Simulation summary

With DFT-PBEsol, we obtain for a (1 1 0) slab of Ni2MgSb (Fm-3m) (thickness t = 4.3 Å) a computed E_g of 0.0 eV.
Calculations on ordered Zn0.25Cd0.75Te (P-43m) with DFT-HSE06 yield a computed E_g of 1.7 eV.
With DFT-PBEsol, we obtain for Fe3LaSr2O9 (P-3m1) a computed E_g of 0.0 eV.
Calculations on the (110) surface of Ca2LaCu4Ga2 (C2/m) (7.8 Å film) with HSE12 yield a computed E_g of 0.0 eV.
With HSE12s, we obtain for the (11-20) surface of MgYbGa4 (P-6m2) (6.5 Å film) a computed E_g of 0.0 eV.
With DFT-HSE06, we obtain for a (110) slab of VTi3 (thickness ≈ 11 Å) a computed E_g of 0.0 eV.
With r2SCAN+D3(BJ)+SOC, we obtain for a (0 0 1) slab of AuCsSe2S (C2/c) (thickness t = 10.6 Å) a computed E_g of 1.9 eV.
With MS-B86bl, we obtain for the (100) surface of Ga5P3Sb2 (Imm2) (8.1 Å film) a computed E_g of 1.1 eV.
Calculations on a (1 1 0) slab of Ir4Ru (I4/m) (thickness t = 4.3 Å) with PBEsol+DMFT yield a computed E_g of 0.0 eV.
Calculations on a (1 1 0) slab of ZnPd4Sc5 (P4/mmm) (thickness t = 6.9 Å) with DFT-HSE06 yield a computed E_g of 0.0 eV.
With DFT-HSE06, we obtain for a (0 0 1) slab of FeSc4Te (C2/c) (thickness t = 5.1 Å) a computed E_g of 0.0 eV.
With SCAN+rVV10, we obtain for the (001) surface of Ca2LaIr (Pnma) (9.8 Å film) a computed E_g of 0.0 eV.
Calculations on a sheet of Ta2WS5Se (Cm) (1 layer) with HSE06+D3(BJ) yield a computed E_g of 0.0 eV.
Calculations on the (100) surface of IrIn2O6 (Pnnm) (10.0 Å film) with DFT-HSE06 yield a computed E_g of 0.0 eV.
With r2SCAN+D3(BJ)-ATM, we obtain for CdZnS2 (Pmc21) a computed E_g of 2.0 eV.
Calculations on Zr3SSe5 (Cm) with B3LYP yield a computed E_g of 1.5 eV.
Calculations on the (11-20) surface of ZrNb3N4 (P-6m2) (6.0 Å film) with DFT-HSE06 yield a computed E_g of 0.0 eV.
Calculations on a (10-10) slab of Zr2HfC3 (P-3m1) (thickness t = 14.2 Å) with DFT-r2SCAN yield a computed E_g of 0.0 eV.
With DFT-PBEsol, we obtain for a (11-20) slab of GaTi2C (R3m) (thickness t = 6.1 Å) a computed E_g of 0.0 eV.
Calculations on the (10-10) surface of BaNiGa2 (R-3m) (3.6 Å film) with DFT-HSE06 yield a computed E_g of 0.0 eV.
Calculations on a (1 0 0) slab of Al2GaAs3 (Cmc21) (thickness t = 12.0 Å) with HSEsol yield a computed E_g of 1.9 eV.
Calculations on a (1 0 0) slab of ZrCuNaTe3 (Pnma) (thickness t = 14.7 Å) with DFT-PBEsol yield a computed E_g of 0.0 eV.
Calculations on a (0 0 1) slab of Zn2Y3Si4 (C2/m) (thickness t = 15.7 Å) with DFT-PBEsol yield a computed E_g of 0.0 eV.
Calculations on IrTaTi2 (P4/mmm) with HSE03 yield a computed E_g of 0.0 eV.